Computed values

- InN, vacancy on the N sublattice, +1 charge state, excluding phonon scattering by free carriers, isotropic average: PBEsol (partly with r2SCAN force constants) + T-matrix and Boltzmann transport (remark: the same calculation in r2SCAN missed its lab check on dopants that give free carriers; the defect's scattering is probably a little low; the host's gap nearly or wholly closes in this functional; a lower structure may have been missed; this charge state may not be the stable one) lattice contribution to the thermal conductivity at room temperature with 1 × 10¹⁷ defects per cm³ 112 W/mK, κL at room temperature with 1 × 10¹⁸ defects/cm³ 107 W/mK, 300 K lattice thermal conductivity at a defect density of 1E19 cm-3 81.9 W/mK, lattice heat conductivity for 1 × 10²⁰ defects per cubic centimetre at room temperature 38.5 W/mK, 300 K lattice thermal conductivity at a defect density of 1E21 cm-3 13.0 W/mK
- alpha-Ga2O3, Cr_Ga, 1×10^20 uncharged defects per cm³, each with 3 unpaired electrons: HSE06 (partly with r2SCAN force constants) + T-matrix and Boltzmann transport (remark: the same calculation in r2SCAN missed its lab check; leaves out scattering by the defect's spin or reorientation) lattice thermal conductivity perpendicular to the c axis at room temperature 13.9 W/mK, c-axis lattice thermal conductivity κL at room temperature 15.4 W/mK
- BN (F-43m), interstitial Mo, neutral, 1e20 defects/cm³: PBEsol (partly with r2SCAN force constants) + T-matrix and Boltzmann transport (remark: the same calculation in r2SCAN missed its lab check; from a small supercell, whose images affect the defect strongly) κL (300 K, massless defect, IFC perturbation only) 203 W/mK
- ZnInGaO4 (No. 160), Sr_Zn, ordered supercell, charge state 0, 1E+20 defects/cc, isotropic average: HSE06 (partly with r2SCAN force constants) + T-matrix and Boltzmann transport (remark: the same calculation in r2SCAN missed its lab check; the real, disordered material conducts heat much less well) lattice thermal conductivity at room temperature with defect scattering from the mass difference only 24.0 W/mK, phonon thermal conductivity at room temperature with defect-induced force-constant changes but no mass difference 17.6 W/mK
- 4H-SiC, Er_Si, 4H polytype, quasi-cubic Si site, q = +1, spin moment 2 μB, without phonon-carrier scattering, isotropic average: PBEsol (partly with r2SCAN force constants) + T-matrix and Boltzmann transport (remark: the same calculation in r2SCAN missed its lab check on dopants that give free carriers; the defect's scattering is probably a little low; leaves out scattering by the defect's spin or reorientation; rough, as it's largely extrapolated to long waves; rough, as its electronic state depends on the k-points; sensitive to a small gap between the defect's levels) 300 K lattice thermal conductivity at a defect density of 1E21 cm-3 29.0 W/mK
- AlN, Co_i, defects of charge -1 at 1×10²⁰ cm⁻³, no scattering by free electrons or holes, mean over crystal directions: PBEsol (partly with r2SCAN force constants) + T-matrix and Boltzmann transport (remark: the same calculation in r2SCAN missed its lab check on dopants that give free carriers; the defect's scattering is probably a little low; from a small supercell, whose images affect the defect strongly) κ_lat at room temperature with boundary scattering (L = 20 nm) 25.4 W/mK, κ_lat at room temperature with boundary scattering (L = 100 nm) 48.7 W/mK, κ_lat at room temperature with boundary scattering (L = 1000 nm) 78.2 W/mK
- m-ZrO2, Ni_i, +2 charge state, excluding phonon scattering by free carriers, isotropic average: PBEsol (partly with r2SCAN force constants) + T-matrix and Boltzmann transport (remark: the same calculation in r2SCAN missed its lab check on dopants that give free carriers; the defect's scattering is probably a little low; the host's anharmonic force constants fit less well than usual) lattice contribution to the thermal conductivity at room temperature with 1 × 10¹⁷ defects per cm³ 10.7 W/mK, κL at room temperature with 1 × 10¹⁸ defects/cm³ 10.7 W/mK, 300 K lattice thermal conductivity at a defect density of 1E19 cm-3 10.6 W/mK, lattice heat conductivity for 1 × 10²⁰ defects per cubic centimetre at room temperature 9.41 W/mK, 300 K lattice thermal conductivity at a defect density of 1E21 cm-3 5.72 W/mK
- InAs, Pb_In, charge +1, defect conc. 1E20 cm-3, w/o free-carrier scattering: PBEsol (partly with r2SCAN force constants) + T-matrix and Boltzmann transport (remark: the same calculation in r2SCAN missed its lab check on dopants that give free carriers; the defect's scattering is probably a little low; the host's gap nearly or wholly closes in this functional) κ_lat at room temperature with boundary scattering (L = 20 nm) 2.78 W/mK, κ_lat at room temperature with boundary scattering (L = 100 nm) 5.53 W/mK, κ_lat at room temperature with boundary scattering (L = 1000 nm) 10.2 W/mK
- zinc-blende BP, As_i, q = +1, no scattering by free electrons or holes: PBEsol (partly with r2SCAN force constants) + T-matrix and Boltzmann transport (remark: the same calculation in r2SCAN missed its lab check on dopants that give free carriers; from a small supercell, whose images affect the defect strongly) lattice contribution to the thermal conductivity at room temperature with 1 × 10¹⁷ defects per cm³ 488 W/mK, κL at room temperature with 1 × 10¹⁸ defects/cm³ 439 W/mK, 300 K lattice thermal conductivity at a defect density of 1E19 cm-3 292 W/mK, lattice heat conductivity for 1 × 10²⁰ defects per cubic centimetre at room temperature 123 W/mK
- ZnTe (F-43m), F on Te's site, charge +1, F relaxed off the site, no free-carrier scattering, 1e20 defects/cm³: HSE06 (partly with r2SCAN force constants) + T-matrix and Boltzmann transport (remark: the same calculation in r2SCAN missed its lab check on dopants that give free carriers; the defect's scattering is probably a little low) phonon thermal conductivity at room temperature with defect-induced force-constant changes but no mass difference 6.46 W/mK
- AlSb (F-43m), S on Sb's site, charge +1, no free-carrier scattering, 1e20 defects/cm³: r2SCAN + T-matrix and Boltzmann transport (remark: this method missed its lab check on dopants that give free carriers; the defect's scattering is probably a little low) κ_lat at room temperature with boundary scattering (L = 20 nm) 4.57 W/mK, κ_lat at room temperature with boundary scattering (L = 100 nm) 9.73 W/mK, κ_lat at room temperature with boundary scattering (L = 1000 nm) 19.3 W/mK
- MgO, Re_Mg, q = -1, no scattering by free electrons or holes: r2SCAN + T-matrix and Boltzmann transport (remark: this method missed its lab check on dopants that give free carriers; the defect's scattering is probably a little low) lattice contribution to the thermal conductivity at room temperature with 1 × 10¹⁷ defects per cm³ 53.7 W/mK, κL at room temperature with 1 × 10¹⁸ defects/cm³ 53.1 W/mK, 300 K lattice thermal conductivity at a defect density of 1E19 cm-3 48.7 W/mK, lattice heat conductivity for 1 × 10²⁰ defects per cubic centimetre at room temperature 32.4 W/mK, 300 K lattice thermal conductivity at a defect density of 1E21 cm-3 11.7 W/mK
- ZnO, Pb_Zn, defect charge q = 0, orientation-averaged: r2SCAN + T-matrix and Boltzmann transport (remark: this method missed its lab check) lattice contribution to the thermal conductivity at room temperature with 1 × 10¹⁷ defects per cm³ 47.9 W/mK, κL at room temperature with 1 × 10¹⁸ defects/cm³ 46.7 W/mK, 300 K lattice thermal conductivity at a defect density of 1E19 cm-3 40.5 W/mK, lattice heat conductivity for 1 × 10²⁰ defects per cubic centimetre at room temperature 25.1 W/mK, 300 K lattice thermal conductivity at a defect density of 1E21 cm-3 8.82 W/mK
- m-HfO2, As_O, O site with CN = 3, charge q = +1, As off-site after optimization, akin to a close interstitial–vacancy pair, carrier scattering excluded, defect conc. 1E20/cm³, directional avg.: HSE06 (partly with r2SCAN force constants) + T-matrix and Boltzmann transport (remark: the same calculation in r2SCAN missed its lab check on dopants that give free carriers; the defect's scattering is probably a little low; the host's anharmonic force constants fit less well than usual) phonon thermal conductivity at room temperature with defect-induced force-constant changes but no mass difference 9.65 W/mK
- AlAs, Ni_Al, 1×10^20 uncharged defects per cm³, each with 3 unpaired electrons: HSE06 (partly with r2SCAN force constants) + T-matrix and Boltzmann transport (remark: the same calculation in r2SCAN missed its lab check; leaves out scattering by the defect's spin or reorientation) lattice thermal conductivity at room temperature with defect scattering from the mass difference only 73.2 W/mK, phonon thermal conductivity at room temperature with defect-induced force-constant changes but no mass difference 57.7 W/mK
- α-Al2O3, Ni_i, neutral, defect concentration 1 × 10²⁰ cm⁻³: r2SCAN + T-matrix and Boltzmann transport (remark: this method missed its lab check) lattice thermal conductivity perpendicular to the c axis at room temperature 24.9 W/mK, c-axis lattice thermal conductivity κL at room temperature 26.3 W/mK